First-principles data

| compound | space group | system | method | remark | result | experiment |
|---|---|---|---|---|---|---|
| BaSn2O3 | #74 | - | PBEsol | doubtful | mean electronic dielectric constant ε∞ 6.459; directionally averaged long-wavelength refractive index 2.541 | - |
| Na3Bi2SbTe6 | #12 | - | PBEsol | doubtful: it relaxed to a cell whose proportions differ from the given one's by over 8% | mean electronic dielectric constant ε∞ 14.64; directionally averaged long-wavelength refractive index 3.826 | - |
| ordered CaSe0.5Te0.5 | #166 | - | r²SCAN | - | mean electronic dielectric constant ε∞ 5.550; directionally averaged long-wavelength refractive index 2.356 | - |
| calcium ferrite-type SrIn2O4 | - | - | r2SCAN+D3(BJ) | - | mean electronic dielectric constant ε∞ 4.183; directionally averaged long-wavelength refractive index 2.045 | - |
| Ba4TeSeH4 | #65 | - | r²SCAN | - | mean electronic dielectric constant ε∞ 4.903; directionally averaged long-wavelength refractive index 2.214 | - |
| GeSe2O6 | #14 | biaxial ε∥ = +1%, (100) plane | SG4 | - | mean electronic dielectric constant ε∞ 3.477; directionally averaged long-wavelength refractive index 1.865 | - |
| Be2Zn2Te3S | #6 | - | PBEsol | doubtful | mean electronic dielectric constant ε∞ 7.931; directionally averaged long-wavelength refractive index 2.816 | - |
| rock-salt PbTe | Fm-3m | +1.2% uniaxial strain along [111] | SG4 | doubtful | mean electronic dielectric constant ε∞ 30.43; directionally averaged long-wavelength refractive index 5.516 | unstrained PbTe (Fm-3m): refractive index = 5.48 (at 18520 nm); unstrained PbTe (NaCl type, Fm-3m): electronic permittivity = 32.8 (300 K) |
| Li2CdSiSeSTe2 | #8 | - | r²SCAN | doubtful | mean electronic dielectric constant ε∞ 5.710; directionally averaged long-wavelength refractive index 2.389 | - |
| ordered Sc0.4In0.6N | #44 | - | PBEsol | doubtful | mean electronic dielectric constant ε∞ 7.339; directionally averaged long-wavelength refractive index 2.709 | - |
| Cs2HfBr4I2 | #139 | - | LDA | - | mean electronic dielectric constant ε∞ 3.654; directionally averaged long-wavelength refractive index 1.911; optical anisotropy Δn (ne − no) 0.069 | - |
| B2PAs | #115 | at 12 GPa | SOGGA11 | doubtful | mean electronic dielectric constant ε∞ 9.932; directionally averaged long-wavelength refractive index 3.152 | - |
| Ba2HfS4 | #139 | - | PBEsol | doubtful | mean electronic dielectric constant ε∞ 7.289; directionally averaged long-wavelength refractive index 2.700 | - |
| GaAsO4 | F-43m | - | AM05 | - | mean electronic dielectric constant ε∞ 2.316; directionally averaged long-wavelength refractive index 1.522; optical anisotropy Δn (ne − no) 0.000 | - |
| ordered Al0.75Ga0.25P | #38 | - | r²SCAN | - | mean electronic dielectric constant ε∞ 7.556; directionally averaged long-wavelength refractive index 2.749 | - |
| Cd6HfO8 | #225 | - | r2SCAN+D3(BJ) | doubtful | mean electronic dielectric constant ε∞ 4.913; directionally averaged long-wavelength refractive index 2.216 | - |